First-principles data

rhombohedral Cr3Y4B6 (No. 166) | PBE | magnetic moment per atom: 0.00 μB per atom
orthorhombic TiCaO3 (No. 62), on the lattice of CaMnO3 | revPBE | calculated minimum direct band gap: 2.465 eV [observed: unstrained TiCaO3 (orthorhombic perovskite, Pnma): smallest direct gap 3.5 eV (Gamma-Gamma, approximate)]
Y2ScAlN4 (R3m), R3m order with 10% unlike pairs | PBE (remark: doubtful: it includes the strain energy of another functional's geometry) | E_f: -1.72 eV/atom
cubic Ga4MgCdO8 (No. 216) | PBEsol | average electron effective mass: 0.24 mₑ